rhombohedral LiSnAs (R$\bar{3}$m, no. 166), -1% (10$\bar{1}$0) biaxial strain
functional: SOGGA
total energy per atom referenced to zero strain: 1.209 meV per atom
average of the two in-plane principal stresses (tension taken as positive): -0.848 GPa

KTaO3 (Pm-3m), +1% uniaxial strain along [110]
functional: PET-OMat-S (machine-learned potential)
total energy per atom referenced to zero strain: 1.104 meV per atom
uniaxial stress (tension positive): 2.698 GPa

trigonal ZnS (P3m1, no. 156), +2% equibiaxial strain in (10$\bar{1}$0), other strain components zero
functional: PBEsol
total energy per atom referenced to zero strain: 8.453 meV per atom
average of the two in-plane principal stresses (tension taken as positive): 3.375 GPa

InAl2BN4 (P-42m), +1% biaxial strain in the (001) plane
functional: MS2
total energy per atom referenced to zero strain: 2.013 meV per atom
average of the two in-plane principal stresses (tension taken as positive): 3.254 GPa

YCoAl5 (P4/mmm), +3% uniaxial strain along [100], other dimensions held
functional: MACE-MPA-0 (machine-learned potential)
total energy per atom referenced to zero strain: 9.387 meV per atom
uniaxial stress (tension positive): 5.659 GPa

rhombohedral In$_2$Al$_2$P$_3$As (R3m, no. 160), +1% [0001] uniaxial strain
functional: PBEsol
total energy per atom referenced to zero strain: 0.875 meV per atom
uniaxial stress (tension positive): 1.202 GPa

cubic WO$_3$, +3.6% (111) biaxial strain
functional: PBEsol+SOC
total energy per atom referenced to zero strain: 32.78 meV per atom
average of the two in-plane principal stresses (tension taken as positive): 10.57 GPa

h-BN (P63/mmc), -1.5% uniaxial strain along [1-100]
functional: GFN1-xTB (tight binding)
total energy per atom referenced to zero strain: 5.094 meV per atom
uniaxial stress (tension positive): -11.73 GPa

CsRb2KH4 (P4/mmm), -4.5% biaxial strain in the (001) plane, other dimensions held
functional: PET-OMat-S (machine-learned potential)
total energy per atom referenced to zero strain: 11.95 meV per atom
average of the two in-plane principal stresses (tension taken as positive): -1.721 GPa

B2PSb (R3m), +4.5% biaxial strain in the (0001) plane, other dimensions held
functional: PBEsol
total energy per atom referenced to zero strain: 54.97 meV per atom
average of the two in-plane principal stresses (tension taken as positive): 12.12 GPa

skippenite (Bi$_2$Se$_2$Te), -0.75% (0001) biaxial strain
functional: SCAN+rVV10
total energy per atom referenced to zero strain: 0.956 meV per atom
average of the two in-plane principal stresses (tension taken as positive): -0.598 GPa

trigonal Pb$_2$SnSe$_2$Te (P$\bar{3}$m1, no. 164), +1.5% (10$\bar{1}$0) biaxial strain
functional: TM
total energy per atom referenced to zero strain: 2.782 meV per atom
average of the two in-plane principal stresses (tension taken as positive): 1.052 GPa

orthorhombic GaAlN$_2$ (Pmn2$_1$, no. 31), -4.5% (001) biaxial strain
functional: PBEsol
total energy per atom referenced to zero strain: 68.43 meV per atom
average of the two in-plane principal stresses (tension taken as positive): -23.36 GPa

tetragonal Ba$_2$HfS$_4$ (I4/mmm, no. 139), -2.25% equibiaxial strain in (001), other strain components zero
functional: PBEsol
total energy per atom referenced to zero strain: 14.54 meV per atom
average of the two in-plane principal stresses (tension taken as positive): -4.139 GPa

rhombohedral BaBiO$_3$, -1.6% [0001] uniaxial strain
functional: PET-OMat-S (machine-learned potential)
total energy per atom referenced to zero strain: 1.592 meV per atom
uniaxial stress (tension positive): -1.863 GPa

rhombohedral KBrCl$_2$ (R$\bar{3}$m, no. 166), applied [1$\bar{1}$00]–[0001] shear of +3%
functional: r²SCAN+rVV10
total energy per atom referenced to zero strain: -0.130 meV per atom
stress in shear: -0.035 GPa

rhombohedral In$_3$GaP$_2$Sb$_2$ (R3m, no. 160), +2.4% (0001) biaxial strain
functional: HSE06
total energy per atom referenced to zero strain: 11.97 meV per atom
average of the two in-plane principal stresses (tension taken as positive): 2.681 GPa

Ir4P4Te3S (R3), +3% biaxial strain in the (0001) plane
functional: PBEsol
total energy per atom referenced to zero strain: 27.06 meV per atom
average of the two in-plane principal stresses (tension taken as positive): 7.863 GPa

trigonal NbWSiC$_3$ (P3m1, no. 156), -1.6% (10$\bar{1}$0) biaxial strain
functional: PET-OMat-S (machine-learned potential)
total energy per atom referenced to zero strain: 6.839 meV per atom
average of the two in-plane principal stresses (tension taken as positive): -5.506 GPa

beta-cristobalite-type GeO$_2$ (I$\bar{4}$2d, no. 122), +1% (001) biaxial strain
functional: WC
total energy per atom referenced to zero strain: 0.085 meV per atom
average of the two in-plane principal stresses (tension taken as positive): 0.333 GPa

antifluorite Mg$_2$Si, -1.5% (110) biaxial strain
functional: mBEEF
total energy per atom referenced to zero strain: 4.602 meV per atom
average of the two in-plane principal stresses (tension taken as positive): -2.424 GPa

rock-salt SrO, +0.8% (001) biaxial strain
functional: PET-OMat-S (machine-learned potential)
total energy per atom referenced to zero strain: 1.194 meV per atom
average of the two in-plane principal stresses (tension taken as positive): 1.335 GPa

tetragonal Mg$_2$ZnO$_3$ (I4/mmm, no. 139), -1.2% [110] uniaxial strain
functional: PET-MAD-S 1.6 (machine-learned potential)
total energy per atom referenced to zero strain: 1.025 meV per atom
uniaxial stress (tension positive): -2.966 GPa

monoclinic Sc$_4$TiO$_8$ (C2/m, no. 12), -0.75% (010) biaxial strain
functional: PBEsol
total energy per atom referenced to zero strain: 1.094 meV per atom
average of the two in-plane principal stresses (tension taken as positive): -1.960 GPa

rhombohedral MgCdHg$_3$S$_5$ (R3m, no. 160), -4.5% equibiaxial strain in (10$\bar{1}$0), other strain components zero
functional: r2SCAN
total energy per atom referenced to zero strain: 44.68 meV per atom
average of the two in-plane principal stresses (tension taken as positive): -6.697 GPa

trigonal Al$_6$P$_3$AsSb$_2$ (P3m1, no. 156), +1% strain along the [0001] axis, no transverse cell relaxation
functional: mBEEF
total energy per atom referenced to zero strain: 1.134 meV per atom
uniaxial stress (tension positive): 1.575 GPa

rock-salt InP (Fm$\bar{3}$m, no. 225), -1.5% [111] uniaxial strain
functional: GFN1-xTB (tight binding)
total energy per atom referenced to zero strain: 1.061 meV per atom
uniaxial stress (tension positive): -1.140 GPa

trigonal RaSr$_2$Se$_3$ (P$\bar{3}$m1, no. 164), -1% (11$\bar{2}$0) biaxial strain
functional: r2SCAN
total energy per atom referenced to zero strain: 1.794 meV per atom
average of the two in-plane principal stresses (tension taken as positive): -0.855 GPa

KNaTeBr6 (P312), -0.5% uniaxial strain along [11-20]
functional: PET-OMat-S (machine-learned potential)
total energy per atom referenced to zero strain: 0.024 meV per atom
uniaxial stress (tension positive): -0.043 GPa

tetragonal TiSiC$_2$ (P$\bar{4}$m2, no. 115), -1% [110] uniaxial strain
functional: PBEsol
total energy per atom referenced to zero strain: 0.278 meV per atom
uniaxial stress (tension positive): -0.707 GPa

triclinic Zn$_3$CdSSe$_2$Te (P1, no. 1), +1.6% strain along the [001] axis, no transverse cell relaxation
functional: r2SCAN
total energy per atom referenced to zero strain: 1.907 meV per atom
uniaxial stress (tension positive): 1.528 GPa

hexagonal MnAl$_5$ (P$\bar{6}$2m, no. 189), +0.5% (0001) biaxial strain
functional: PET-OMat-S (machine-learned potential)
total energy per atom referenced to zero strain: 0.424 meV per atom
average of the two in-plane principal stresses (tension taken as positive): 0.877 GPa